formula	space group	case	method	remark	result
YRh2	#227	geometry optimized at the r²SCAN level	PBEsol + Boltzmann transport with a constant mean free path	the same calculation in r2SCAN missed its lab check	ordinary weak-field Hall coefficient at 295 K (negative if electron-like) 2.63 ×10⁻¹⁰ m³/C
single Cu adatom on one layer of pseudomorphic Ru on Mo(110)	-	-	transition-state theory on r²SCAN+rVV10	not checked against measurements; the added element's arrangement is assumed; the prefactor is assumed, and may be tenfold off	rate per path of exchange with a surface atom (25 °C) 0.094 s⁻¹; rate per path of exchange with a surface atom (100 °C) 51 s⁻¹; rate per path of exchange with a surface atom (250 °C) 67000 s⁻¹; rate per path of exchange with a surface atom (400 °C) 3.6e+06 s⁻¹
the first transition state in the aqueous oxidation of the Ge-Ge bond of GeH(GeH3)F-GeH3 (a cluster model of germanium) by H2O2	-	3 further explicit waters, etchant at 1 mol/L, multistep oxidation; at this point: Ge-O forms and 2 H transfers	B3LYP-D4/C-PCM	-	Ge-Ge distance (bond to the leaving group) 2.444 Å; magnitude of the imaginary frequency 440 cm-1; Ge-O distance (forming bond) 2.050 Å; angle between the forming bond and the bond to the leaving group 96 degrees
amorphous mixed oxide of indium, gallium and zinc in the atomic proportions 1:3:2	-	O atom (bonded to 1 In and 2 Ga; 3.23 Å from the defect) at an O vacancy holding one H (charge -1; as H on metal; the missing O was bonded to 1 In and 2 Ga; nearest metals Ga at 1.5 Å, Ga at 1.7 Å, In at 2.7 Å, Zn at 3.1 Å and In at 3.5 Å)	DFT-r2SCAN	not checked against measurements; a learned potential made the glass; metals trap two of the electrons, and in HSE06 such forms are almost never as stable as charge +1; without the cell's charged background, about 0.2 eV higher per unit of positive charge; with the core hole its sign may differ	initial-state O 1s binding-energy shift (relative to its element's mean in the defect-free film) -0.06 eV; initial-state O 1s binding-energy shift (relative to the same atom without the defect) -0.30 eV
amorphous WO3 surface bearing 4.1 OH groups per square nanometer, a model of the native oxide on W metal	-	(1-ethyl-1,4-cyclohexadiene)(ethylbenzene)ruthenium adsorbed, slab cell with a surface area of 1.46 nm²	r²SCAN+rVV10	not checked against measurements; an electron probably moves on adsorption; crowded by its periodic images; may be too low, as electrons probably enter the slab's coarsely sampled conduction band; one patch of a glass that a learned potential made; the adsorbed molecule is an ion	molecular adsorption energy (negative if bound) -1.23 eV
Ta(HN(CH3)2)(N(CH3)2)(NH2) adsorbed on N-terminated ε-TaN(10-11)	-	-	r²SCAN+rVV10//rev-vdW-DF2	the same calculation in rev-vdW-DF2 missed its lab check	formation energy (against Ta(s), CH4(g), NH3(g) and H2(g)) 0.04 eV
monoclinic HfO2	P21/c	interstitial Mo, charge -1, spin 1/2, about C1 symmetry, nucleus: Hf with 7 O at 2.12 to 2.27 Å and 1 Mo at 2.53 Å, 2.53 Å from the atom with the most spin	PBEsol on HSE06 geometries	hardly checked against measurements for such a metal; the isotropic part lacks core polarization	isotropic ¹⁷⁷Hf hyperfine coupling a 6.95 MHz; axial ¹⁷⁷Hf hyperfine coupling b (A∥ = a + 2b) -0.61 MHz
borophosphosilicate glass (BPSG) with 3 B and 2 P atoms per 14 Si atoms (Si28B6P4O75 cell)	-	reaction P=O + H2O → P(OH)-OH of one molecule with one P=O bond, at one 1.45 Å bond picked as typical, with the attacked P bonded to O at 1.45, O at 1.57, O at 1.57 and O at 1.58 Å, and the double bond's O to P at 1.45 Å, the 1st of 2 such, with the molecule beside it, before it reacts	r²SCAN+rVV10	the glass is a bond-switching model; other bonds change too	Bader charge of the attacked P 3.79 e; Bader charge of the double bond's O -1.47 e; Bader charge of the molecule's O -1.38 e; Bader charge of the transferred H 0.69 e
boron-doped amorphous silica (4 B per 15 Si, Si30B8O72 supercell)	-	reaction B-O + NH3 → B-NH2 + H-O of one molecule with one B-O bond, for one 1.36 Å bond taken as typical, with O (linking 1 B and 1 Si at 145°) displaced from the attacked B (3-fold coordinated by O)	r²SCAN+rVV10	the glass is a bond-switching model	zero-point correction to the transition-state energy (relative to the free gas and the empty glass) 0.00 eV; zero-point correction to the reaction energy (from the free gas and the empty glass) 0.11 eV
pair of neutral Si and As atoms in vacuum	-	lowest electronic state found, unrestricted calculation	scalar-relativistic r²SCAN	-	expectation value of S² (0.2 Å apart) 3.75; expectation value of S² (0.25 Å apart) 3.76; expectation value of S² (0.3 Å apart) 3.75; expectation value of S² (0.35 Å apart) 3.75; expectation value of S² (0.4 Å apart) 0.78; expectation value of S² (0.45 Å apart) 0.76
formation of neutral [Zn(C5H7O2)(OH)(H2O)3] and H⁺ from the [Zn(C5H7O2)(H2O)4]⁺ cation in water	-	ligand, in any protonation state: acetylacetonate	ωB97M-V/SMD//B3LYP-D4 with no outer waters and a literature proton hydration energy	this method missed its lab check; the method's mean absolute error on like measurements is 4.1 log units	pKa at 25 °C 9.7; standard Gibbs energy of reaction at 25 °C 55.2 kJ/mol
dehydrated amorphous SiO2 surface exposing strained silicon atoms and bearing 1.4 free OH groups per square nanometer	-	Cl atom (bonded to Hf; one of 4 alike) of intact adsorbed HfCl4, 0.69 nm⁻² coverage	PBEsol ΔSCF on r²SCAN+rVV10 geometries	its lab check passed, but had no case like this; one small patch, and a learned potential made the glass; the surface is metastable, as it has a lower form; at best metastable, as a reacted form is lower	core-level Cl 2p3/2 binding energy (from the vacuum level of the adsorbate-free surface, calibrated to one measured line) 204.97 eV
CoCl2(10-14)	-	reaction Co(OCH3)* + Cl* + CH3OH(g) → Co(OCH3)2* + HCl(g) at a top Co atom (originally bonded to 5 Cl), 1.49 nm² cell	HSE06-D3(BJ)//r²SCAN+rVV10	not checked against measurements	reaction energy of the ligand's uptake 0.52 eV
an isolated pair of neutral Be and Tl atoms	-	lowest electronic state found, head-on collision, by centre-of-mass energy	scalar-relativistic ωB97M-V	not checked against measurements	distance of closest approach (at 1000 eV) 0.4035 Å; distance of closest approach (at 3000 eV) 0.2579 Å
monoclinic (P21/c) HfO2 with Gd on 12.5% of the cation sites, Ti on 6.25% of the cation sites and compensating vacancies on 3.12% of the O sites	-	stress-free, one quasi-random Hf26Gd4Ti2O62 cell	r²SCAN+rVV10	not checked against measurements	shortest edge of the pseudocubic cell 5.140 Å; middle edge of the pseudocubic cell 5.216 Å; longest edge of the pseudocubic cell 5.260 Å
pseudomorphic Mo on clean W-terminated WC(0001)	-	2-layer film	r²SCAN+rVV10	-	work function 4.20 eV; shortest distance from the first layer to substrate W 2.82 Å; Bader charge per atom of the first layer 0.10 e; magnitude of the top layer's Hirshfeld spin moment per atom 0.00 μB; top layer's d-band centre relative to the Fermi level -0.13 eV